Computed values

The neutral V_Sb defect (next to 3 Al and 1 In) in In₄Al₂P₃Sb₃ [P3m1, trigonal] (36-atom cell) was studied in vdW-DF-C09 (remark: doubtful: the moment doesn't fit the electron count, so bands are partly filled on this k-mesh), where its total magnetic moment per cell equals 0.549 μ_B and its largest atomic spin magnetic moment equals 0.091 μ_B.